{"formula": "Cu2InSi", "sg": "P21/m", "xc": "r²SCAN", "interband ε2 at 0.5 eV": 71, "interband ε2 at 0.75 eV": 49, "interband ε2 at 1 eV": 41, "interband ε2 at 1.25 eV": 36, "interband ε2 at 1.5 eV": 34, "interband ε2 at 2 eV": 24}